| Crystal | Symmetry | System | Functional | Lowest optical-branch frequency at the BZ center (negative for an imaginary mode) [cm-1] |
|---|---|---|---|---|
| C7H13Cl2N | P212121 | at 1 GPa | rVV10 | 33.04 |
| Zr$_{8}$FeCoZn$_{2}$ | I4/mmm | - | r2SCAN | 76.36 |
| Mn$_{2}$ReAl$_{5}$ | Amm2 | - | SevenNet-l3i5 (machine-learned potential) | 58.83 |
| Ru$_{3}$Ni | P4/mmm | - | LDA | 147.7 |
| MoPd$_{6}$Au$_{2}$ | C2/m | - | MACE-MPA-0 (machine-learned potential) | 69.36 |
| Ti$_{7}$W$_{5}$ | Cmmm | - | EAM (force field) | 83.82 |
| C$_{12}$H$_{14}$Ru | P2$_{1}$2$_{1}$2$_{1}$ | - | r2SCAN+D3(BJ) | 24.46 |
| Fe$_{5}$Ga | P4/mmm | - | PET-OMat-S (machine-learned potential) | 130.5 |